DFT results

| formula | symmetry | system | theory | result |
|---|---|---|---|---|
| Sn2TaS6 | No. 148 | +1.5% shear strain between [11-20] and [0001] | LDA | DOS within ~0.2 eV of E_F 0.231 states/eV per atom |
| Au3Cu5Co2Fe2 | No. 8 | on the lattice of Fe2Co2Ni5Au3 | PBEsol | magnetic moment 0.73 μB per atom |
| Cu4Ag3In3Sn2 | R3m | - | PET-OMat-S (machine-learned potential) | isotropic shear modulus μ (Hill approximation) 13.49 GPa; VRH Young's modulus 37.84 GPa; second-order elastic constant C11 96.22 GPa; second-order elastic constant C12 51.93 GPa; second-order elastic constant C13 50.97 GPa; second-order elastic constant C33 85.63 GPa |
| MgPd6In | P4/mmm | - | r2SCAN | theoretical density 10.35 g/cm^3; average distance from each atom to its closest neighbor 2.789 angstrom; a 3.972 angstrom; c 7.905 angstrom; mean distance d_avg of the 12 nearest atoms from the In site 2.818 angstrom |